Computed values

Task: estimate the PET-OMat-S (machine-learned potential) result for Mn₃CoB₄ (Pm, #6).
Answer: bulk modulus B0 248 GPa

Task: estimate the PBEsol result for Ti2HgN2 (P4mm).
Answer: N(E) within ~0.2 eV of EF 0.467 states/eV per atom

Q: What does rev-vdW-DF2 give for In₃GaAl₂N₆ (Cm, #8) (ε_biax = +2.4% in the (001) plane, all other strains zero)?
A: The hole effective mass mh* harmonically averaged over directions is 0.322 m_0.

Task: estimate the HSE06 result for HfSnO₄ (P4̄m2, #115) (P = 15 GPa).
Answer: computed lowest direct bandgap 4.014 eV